{"formula": "CuSnF6", "sg": "P-1", "xc": "GGA-PBE", "density [g/cm³]": 4.19, "energy above competing phases [meV/atom]": -44, "cohesive energy [eV/atom]": 3.79}
{"formula": "LaPdSi", "sg": "P63/mmc", "xc": "r²SCAN", "net magnetic moment [μB per atom]": 0.00}